First-principles data

Within r2SCAN+rVV10, a surface Mo atom (bonded to O and 10 Mo, and to Cl of the adsorbate; 1.1 Å below the adsorbate-free surface's top heavy atom; one of 2 alike) beside intact adsorbed HfCl4 on O-covered Mo(110) (0.50 ML, threefold sites, 2×1) (coverage = 0.89/nm2) (remark: at best metastable, as a reacted form is lower) is found to have a Mo–O bond length of 2.20 Å, a minimum Mo–Mo bond length of 2.55 Å, a length of the longest molybdenum–molybdenum bond of 3.26 Å and a Mo–Cl(ads) bond length of 2.65 Å.